We ran r2SCAN on HSE06 geometries on Fe on Ti's site in rutile TiO2 in P42/mnm (charge 0, spin 2, about D2h symmetry, nucleus: Ti with 6 O at 1.93 to 1.99 Å, 2.9 Å from the atom with the most spin, mean of 2 alike) (remark: hardly checked against measurements for such a metal; in a test radical the isotropic part was over 25% off the all-electron value) and found that its isotropic HFCC of titanium-47 is -2.27 MHz and its dipolar hyperfine constant T for ⁴⁷Ti (A∥ = a_iso + 2T) is -0.32 MHz.
We ran PBEsol on HSE06 geometries on a Si vacancy adjacent to a Ti-on-Si substitution in 4H-silicon carbide (4H polytype, charge -2, spin 1, on the hexagonal site of Si and the quasi-cubic site of Si, about Cs symmetry, nucleus: Ti with 4 C at 1.85 to 2.10 Å, part of the defect, 4.4 Å from the atom with the most spin) (remark: transition-metal guests' couplings missed their lab check) and found that its isotropic HFCC of titanium-47 is 0.07 MHz and its dipolar hyperfine constant T for ⁴⁷Ti (A∥ = a_iso + 2T) is 0.06 MHz.